{"formula": "3C-SiC", "sg": "F-43m", "case": "Fe on Si's site, 3C polytype, charge +1, spin 1/2, about D2d symmetry, nucleus: Si with 4 C at 1.88 to 1.89 Å, 4.36 Å from the atom with the most spin, mean of 2 alike", "xc": "DD-PBE0 on HSE06 geometries", "remark": "the ground state is unsure; may be spin-contaminated; the isotropic part lacks core polarization", "Fermi-contact hyperfine coupling a for silicon-29 [MHz]": -0.87, "²⁹Si anisotropic hyperfine parameter b (with A∥ = a + 2b) [MHz]": -0.25}
{"formula": "β-silicon nitride", "case": "germanium–magnesium complex (Ge_Si–Mg_Si), charge -1, spin 1/2, about Cs symmetry, nucleus: Si with 4 N at 1.72 to 1.73 Å, 1.73 Å from the atom with the most spin", "xc": "DD-PBE0 on HSE06 geometries", "Voronoi spin population of the atom [electrons]": 0.005}
{"formula": "ordered Hf0.5Zr0.5O2", "sg": "Pc", "case": "scandium at the hafnium position, polar orthorhombic phase, Hf and Zr in alternate (001) planes, charge 0, spin 1/2, about C1 symmetry, nucleus: Hf with 7 O at 2.03 to 2.25 Å, 2.25 Å from the atom with the most spin", "xc": "DD-PBE0 on HSE06 geometries", "remark": "a lower, rearranged state exists; the isotropic part lacks core polarization", "¹⁷⁷Hf isotropic hyperfine parameter a_iso [MHz]": -14.7, "dipolar ¹⁷⁷Hf hyperfine coupling constant T (A∥ = a_iso + 2T) [MHz]": -0.66}
{"formula": "aqueous conversion of [TeO(C2HO4)2(OH)3]⁻ (octahedral, singlet, ligand bound by 2 carboxyl O, protonated at carboxyl O ×2) to [TeO(C2O4)2(OH)]⁻ (octahedral, singlet, ligand bound by 4 carboxyl O)", "case": "balanced by liquid water; ligand, in any protonation state: oxalate", "xc": "ωB97M-V/SMD//B3LYP-D4 with 12 explicit outer waters and a learned potential's vibrations", "remark": "not checked against measurements; unsure by about 10 kJ/mol", "standard-state Gibbs free energy change (25 °C) [kJ mol⁻¹]": 7.0}
{"formula": "C adsorbed on Mo(100)", "case": "1.3 C atoms per nm², energetically preferred site", "xc": "BEEF-vdW on rescaled rev-vdW-DF2 geometries", "remark": "the same calculation in rev-vdW-DF2 missed its lab check on pure metals", "reaction energy ΔE for CH4(g) + * → C* + 2 H2(g) (negative if exothermic) [eV]": -0.10}
{"formula": "(Zn, Sb) co-doped rutile TiO2 with 1 Zn and 2 Sb on Ti sites in 16 formula units", "case": "energetically most favorable arrangement found, no external stress, P1 space group, axes of the rutile parent cell with a ≤ b, single-domain fixed-cell response at 0 K", "xc": "r²SCAN+rVV10 with PBEsol's Born charges and ε∞", "remark": "this method missed its lab check; the rutile cell can't hold a distortion that may lower it; a very soft mode makes the permittivity uncertain along one axis; functionals disagree on whether it's polar; the cell is polar, so this may be a frozen ferroelectric's response; its symmetry isn't settled; undoped rutile TiO2 comes out much too soft", "smallest principal value of the zero-frequency dielectric tensor": 183, "median eigenvalue of the static permittivity tensor εs": 479, "largest principal static dielectric constant": 3450}
{"formula": "Ge(100)-(2×1) with 0.5 ML SH and 0.5 ML H (one of each on every dimer, SH all on one side of the row)", "case": "band of the bend of SH bonded to Ge (mixed with the rock of CH3 bonded to Si; one mode per cell) at the reacting site after the step S-H* + SiMe3(NMe2) → S-SiMe3* + HNMe2, computational cell 1.3 nm² in area", "xc": "PBEsol", "remark": "the product may have lower forms", "harmonic normal-mode frequency [cm^-1]": 765}
{"formula": "Ru(10-10) + 13.1 Cl/nm² (adsorbed on the bare surface)", "case": "removal of one surface atom as RuCl4(g), periodic surface cell, 0.92 nm² in area", "xc": "r²SCAN+rVV10", "remark": "not checked against measurements; a rebuilt layer, which a real surface needn't reach; an upper bound; r2SCAN+rVV10's magnetism here may be an artefact", "ΔE_removal at the most favorable site found, with any ligands drawn from the surface [eV]": 0.91}
{"formula": "V2N (divanadium nitride)", "sg": "P-31m", "case": "oxygen at an interstitial site, lowest-energy site, O coordinated by 6 V and 2 N, O from H2O with H2 as by-product", "xc": "r2SCAN", "remark": "not checked against measurements", "energy of solution ΔE_sol (ZPE not included) [eV]": 0.10, "E_sol (with ZPE) [eV]": -0.10}
{"formula": "the reaction Hf(CH3)2Cp2* → Hf(CH2)(CH3)Cp2* + H* on Hf/N-terminated HfN(100)", "xc": "harmonic transition-state theory on r²SCAN+rVV10//rev-vdW-DF2", "remark": "the same calculation in rev-vdW-DF2 missed its lab check on barriers; the barrier may be too low, as DFT didn't follow the whole path", "log10 of the reverse rate constant in s⁻¹ at 300 °C, per site at unit coverages": -3.1, "log₁₀ of the surface reaction probability per collision from the gas phase at 300 °C": -2.5}
{"formula": "bare MgO(100)", "case": "O atom (bonded to C, and to Mg of the surface; one of 2 alike) of intact adsorbed CoCp(CO)2, coverage 0.71 per nm²", "xc": "r²SCAN ΔSCF on r²SCAN+rVV10 geometries", "remark": "its lab check passed, but had no case like this", "initial-state contribution to the O 1s core-level shift relative to the substrate peak [eV]": 4.76}
{"formula": "rhombohedral perovskite lanthanum aluminum oxide", "case": "magnesium–vacancy complex (Mg_Al–V_O), energetically preferred configuration in each charge state", "xc": "DD-r²SCAN", "remark": "rough, as the host's stress is far from linear; not checked against measurements", "lowest principal elastic dipole moment at charge +1 and EF = Ev (positive sign: defect expands the lattice) [eV]": 4.1, "middle eigenvalue of the elastic dipole tensor, charge state +1, EF at the valence band maximum (positive for lattice expansion) [eV]": 5.7, "largest principal value of the elastic dipole tensor in charge state +1 with the Fermi level at the VBM (positive for lattice expansion) [eV]": 8.3}
{"formula": "first transition state for oxidising the Ge-Si bond of the cluster Ge(SiH3)(OH)2-SiH3 (modelling SiGe) with HO2⁻ in water", "case": "2 further explicit waters, etchant at 1 mol/L, multistep oxidation; at this point: Si-O forms", "xc": "ωB97M-V/SMD//B3LYP-D4", "Wiberg index of the scissile Ge–Si bond to the leaving group": 0.92, "partial charge on the central Ge from IAO population analysis [e]": 0.84, "q_IAO(leaving Si) [e]": 0.42}
{"formula": "reaction of HBr with Al(OH)2(AsH2)(H2O) in water to give AsH3 and AlBr(OH)2(H2O)", "case": "solutes in molecular (undissociated) form, 1 M in pure water, implicit solvation only", "xc": "ωB97M-V/C-PCM//B3LYP-D4", "remark": "checked against only a few measurements", "Gibbs free energy of reaction at 25 °C [kJ mol⁻¹]": -118.0}
{"formula": "the gas-phase dissociation Nb(tBu)Cl4 → NbCl4 + tBu", "xc": "r²SCAN-D4//ωB97X-D3(BJ)", "remark": "not checked against measurements", "bond dissociation energy (BDE) at 0 K [eV]": 1.12}
{"formula": "monoclinic hafnium dioxide", "sg": "P21/c", "case": "vanadium at the hafnium position, charge 0, spin 1/2, about C1 symmetry, nucleus: O with 3 Hf at 2.14 to 2.25 Å and 1 V at 2.18 Å, 2.18 Å from the atom with the most spin", "xc": "r²SCAN on HSE06 geometries", "remark": "in a test radical the isotropic part was over 25% off the all-electron value", "¹⁷O Fermi contact term [MHz]": 0.81, "¹⁷O dipolar hyperfine coupling T (A∥ = a_iso + 2T) [MHz]": -2.78}
{"formula": "reactant adduct in the vapor-phase ligand-exchange step TiHCl3 + AlH3 → TiH2Cl2 + AlH2Cl", "case": "spin multiplicity 1", "xc": "PW6B95-D3(BJ)//ωB97X-D3(BJ)", "remark": "not checked against measurements", "ΔH(298 K) relative to separated reactants [kJ mol⁻¹]": -133.1}
{"formula": "ordinary Si-N bond near the interface of Si3N4 with Si(001)", "case": "1.7 Å into the amorphous Si3N4 from interface 2, total charge 0, reaction: among the atoms of Si-N + H2, a step that breaks H-H and forms Si-H and N-H", "xc": "HISS + transition-state theory with a kT/h prefactor", "remark": "one path at one site in one model; a more direct path may be much lower; not checked against measurements", "lg(kf/s⁻¹), ZPE-corrected, at 125 °C": -20.2, "lg(kf/s⁻¹), ZPE-corrected, at 400 °C": -6.4, "log10 of the ZPE-corrected reverse rate constant in s⁻¹ at 125 °C": -0.7, "log10 of the ZPE-corrected reverse rate constant in s⁻¹ at 400 °C": 5.1}
{"formula": "c-indium sesquioxide", "case": "iridium at the indium position, charge +2, spin 1, on the In site with 6 O at a mean 2.18 Å, about Ci symmetry, nucleus: O with 1 Ir at 1.91 Å and 3 In at 2.27 to 2.40 Å, 1.91 Å from the atom with the most spin, mean of 2 alike", "xc": "PBEsol on HSE06 geometries", "¹⁷O Fermi contact term [MHz]": -4.50, "¹⁷O dipolar hyperfine coupling T (A∥ = a_iso + 2T) [MHz]": 8.87, "¹⁷O nuclear quadrupole coupling e²Qq/h [MHz]": -2.89, "Voronoi spin population of the atom [electrons]": 0.233}
{"formula": "In-Zn-O in the amorphous phase (In:Zn at. ratio 1:3)", "case": "O atom (bonded to 1 In and 3 Zn at 1.89 to 2.10 Å), pristine structure from quench run 7", "xc": "r²SCAN with semicore states", "remark": "such values missed their lab check; a learned potential made the glass", "¹⁷O quadrupole coupling constant (C_Q) [MHz]": -3.83}
{"formula": "aqueous-phase reaction in which ClO⁻ oxidizes the Ge-Ge bond of the germanium model cluster Ge(GeH3)3-GeH3", "case": "3 additional explicit water molecules, 1 M etchant, single-step oxidation", "xc": "PBE0-D3(BJ)/SMD//B3LYP-D4", "remark": "this method missed its lab check", "relative Gibbs energy of the pre-reactive complex (25 °C, separated reactants as zero) [kJ mol⁻¹]": 27.2, "Gibbs energy of the transition state relative to the separated reactants (2 Ge-O bonds form, Ge-Ge breaks and O-Cl breaks, 25 °C) [kJ/mol]": 101.5, "ΔGPC relative to isolated reactants (T = 25 °C) [kJ mol⁻¹]": -270.7}
{"formula": "Ca segregant at the N-terminated Cu(111)/TiN(111) coincidence interface", "case": "A = 0.66 nm² per solute, coincidence lattice of 4:3 surface meshes, azimuthal rotation 30°, TiN strained by -2.4% and -2.4%", "xc": "r2SCAN", "remark": "not checked against measurements; an idealized interface, with no sites tried inside the TiN; may depend strongly on the coverage; the two sides sheared, so it depends on the coverage", "free-surface segregation energy of a solute from a substitutional site in bulk Cu to the Cu fracture surface (negative if bound) [eV]": -2.43}
{"formula": "Ga2O3 in the amorphous phase", "case": "Ga atom (bonded to 4 O; 3.15 Å from the defect) at an O vacancy (charge +2; the missing O was bonded to 2 Ga; nearest metals Ga at 2.5 Å, Ga at 2.9 Å, Ga at 3.2 Å, Ga at 3.4 Å and Ga at 3.6 Å)", "xc": "HSE06 on r²SCAN geometries", "remark": "such values missed their lab check; a learned potential made the glass; includes a lasting rearrangement of the glass", "nuclear quadrupole coupling constant C_Q of ⁷¹Ga [MHz]": 25.7}
{"formula": "Si (silicon)", "sg": "Fd-3m", "case": "Mg substituting for Si at the 90° Shockley partial, Burgers vector 1/6⟨112⟩, line along ⟨110⟩, glide plane (111), core structure: glide set, with the single-period reconstruction, one defect per 15.4 Å of line", "xc": "r2SCAN", "remark": "not checked against measurements", "Fermi level above the bulk VBM at which the defect in the bulk changes between charge states +1 and 0 [eV]": 0.08, "Fermi level above the bulk VBM at which the defect in the bulk changes between charge states 0 and -1 [eV]": 0.28, "Fermi level above the bulk VBM at which the defect in the bulk changes between charge states -1 and -2 [eV]": 0.60}